First-principles data

We ran r2SCAN with HSE06 band edges on Au_Sc in ordered Sc0.125Al0.875N [Cm, No. 8] (atomically ordered alloy, each species in equilibrium with its pure elemental phase) (remark: not checked against measurements) and found that its formation energy with the Fermi level at midgap is 8.26 eV and its defect charge state q (E_F at midgap) is -1 e. When the reaction CH2C(CH)CH2* → CH2C(C)CH2* + H* on Al/Ru-terminated RuAl(110) is calculated with harmonic transition-state theory on RPBE//rev-vdW-DF2, the log10(k_f/s⁻¹) at 200 °C is 6.8, the log10(k_f/s⁻¹) at 300 °C is 7.9, the log10(k_f/s⁻¹) at 400 °C is 8.7 and the log10 k_b (s⁻¹ per site, unit coverages) at 300 °C is 6.7. We ran HSE on a C vacancy near the SiO2/4H-SiC(11-20) interface (at a depth of 2.3 Å in the 4H-SiC from interface 1, site bound to 4 Si) (remark: one site in one model; shallow levels aren't counted; the carrier is trapped on other atoms nearby; involves a charge that breaks a bond of the interface's own) and found that its trap charge state in equilibrium with E_F at E_v of 4H-SiC is 2 e and its defect charge state with the Fermi level at the conduction band edge of 4H-SiC is -2 e. When the gas-phase insertion SiCl4 + GeH2 → GeH2ClSiCl3 is calculated with ωB97X-D3(BJ), the R_Si–Cl (reacting bond in reactant 1) is 2.02 Å, the Mayer bond order of the reacting Si-Cl bond in the first reactant is 1.25 and the atomic charge of Si in the first reactant from Hirshfeld population analysis is 0.34 e. When gaseous BCl(NEtMe) (name: chloro(ethylmethylamido)boron) is calculated with binary-encounter-Bethe (BEB) theory on Hartree-Fock orbitals with an ωB97M-V threshold (remark: this method missed its lab check), the total electron-impact ionization cross section at the peak is 14.8 Å². We ran r2SCAN+rVV10 on a Sn atom (bonded to 4 N, and to N of the surface) of intact adsorbed Sn(NMe2)4 on bare β-Si3N4(0001) (coverage 0.67 per nm²) (remark: the surface is metastable, as it has a lower form) and found that its d_min(Sn–N) is 2.04 Å, its largest bonded Sn–N distance is 2.34 Å, its bond length between adsorbate Sn and surface N is 2.14 Å and its height relative to the topmost heavy atom of the surface before adsorption is 1.7 Å. When Ta at the Σ3(112)[1-10] symmetric tilt GB in fcc Ir (GB solute coverage = 1.38 atoms nm⁻²) is calculated with RPBE (remark: the same calculation in r2SCAN missed its lab check; the solute's site lies off the boundary plane), the E_seg at the most stable site (reference: most stable site in bulk Ir, negative = bound) is 0.14 eV. We ran LAK on r2SCAN geometries on heavily silicon-doped BP (F-43m, 1.3×10²¹ dopant atoms/cm³ on 3.12% of the phosphorus sites) (neutral dopants arranged periodically, fixed undoped r2SCAN cell, without spin-orbit interaction) (remark: not checked against measurements) and found that its Fermi level position below the VBM in a rigid-band model of the undoped host with the same number of holes is 0.360 eV and its DOS at the Fermi level in the rigid-band approximation (undoped host, same hole density) is 5.9e+21 per eV per cm³. We ran r2SCAN+rVV10 on a near-interface Ga dangling bond with three N back-bonds at SiO2 on both polar faces of Al0.25Ga0.75N (0.6 Å into the Al0.25Ga0.75N from interface 1, the metal face, (0001), of Al0.25Ga0.75N against SiO2, total charge 0, reaction: Ga-F + H2O → Ga-OH + HF) (remark: one path at one site in one model; not checked against measurements) and found that its forward activation energy is 1.17 eV, its back-reaction barrier, E_b,rev is 0.10 eV and its reaction energy is 1.07 eV. We ran r2SCAN ΔSCF on r2SCAN+rVV10 geometries on a surface Ge atom (bonded to 3 Ge, and to Si of the adsorbate; 1.6 Å below the adsorbate-free surface's top heavy atom) beside reacted Si2H6 (split into H3OSi (with OH from the slab, on Ge) and H4Si (with no bond to the surface)) on Ge(100)(2×1) with 0.5 ML OH and 0.5 ML H paired on each dimer, with OH confined to one side of the row (surface coverage 0.78 nm⁻²) (remark: its lab check passed, but had no case like this; a 3p hole stands in for the 3d one; other products may be lower) and found that its Ge 3d5/2 binding energy (referenced to the vacuum level of the adsorbate-free surface, calibrated to one measured line) is 33.79 eV, its ΔE_B(Ge 3d5/2) relative to the substrate line is -0.06 eV, its Ge 3d5/2 core-level shift excluding final-state screening, relative to the same line of the substrate is -0.16 eV and its final-state (screening) contribution to the Ge 3d5/2 binding energy shift from the substrate line is 0.10 eV. When gaseous TiCl3(OiPr) (name: trichloro(isopropoxo)titanium) is calculated with G0W0@ωB97X-D3(BJ)//ωB97X-D3(BJ) (remark: not checked against measurements), the binding energy of occupied level 7 counted down from the HOMO, degenerate levels counted once is 12.9 eV, the binding energy of occupied level 8 counted down from the HOMO, degenerate levels counted once is 13.3 eV, the binding energy of occupied level 9 counted down from the HOMO, degenerate levels counted once is 13.6 eV, the binding energy of occupied level 10 counted down from the HOMO, degenerate levels counted once is 13.9 eV, the binding energy of occupied level 11 counted down from the HOMO, degenerate levels counted once is 14.4 eV and the binding energy of occupied level 12 counted down from the HOMO, degenerate levels counted once is 14.5 eV. We ran GGA-PBEsol on the band of the torsion of CH3 bonded to N (one mode per cell) at the reacting site after the step SiMe3* → SiMe2* + Me* (earlier: SiMe3(NMe2) dissociates at its bond to NMe2) on bare Al(111) (1.1 nm² cell) (remark: such values missed their lab check in r2SCAN+rVV10; the product may have lower forms) and found that its harmonic vibrational wavenumber ν̃ is 287 1/cm. When substitutional Mg on Ni sites at the Σ3 (111)[1-10] STGB in CsCl-structured NiAl (GB solute coverage = 1.76 atoms nm⁻²) is calculated with r²SCAN (remark: not checked against measurements), the lowest segregation energy relative to the same kind of site in bulk NiAl (negative if bound) is -0.32 eV. When Hf on Ga's site in zinc-blende GaP [F-43m] (net spin 1 μB at charge 0 and 2 μB at charge -1) is calculated with DD-r2SCAN, the (0/-) acceptor level above the valence band is 2.10 eV and the (0/-) acceptor level below the conduction band is 0.26 eV. When an O vacancy plus H close to the interface between monoclinic-phase HfO2(001) and amorphous SiO2 (5.9 Å from interface 1, on the monoclinic HfO2 side) is calculated with HSE (remark: one site in one model), the total spin magnetization in charge state +1 is 0.00 μB, the closest-neighbor bond length of the H atom, to Hf, charge state +1 is 2.083 Å and the intrinsic atomic orbital charge, H atom, q = +1 is -0.34 e. We ran PBEsol on HSE06 geometries on Mg_Al–F_O in corundum (Al2O3) (charge -1, spin 1/2, about C1 symmetry, nucleus: F with 1 Al at 1.73 Å and 1 Mg at 1.94 Å, part of the defect, 2.62 Å from the atom with the most spin) (remark: this charge is never the stable one; in a test radical the isotropic part was over 25% off the all-electron value) and found that its isotropic ¹⁹F hyperfine coupling constant is 1543 MHz and its axial component b of the fluorine-19 hyperfine interaction (A∥ = a_iso + 2b) is 120 MHz.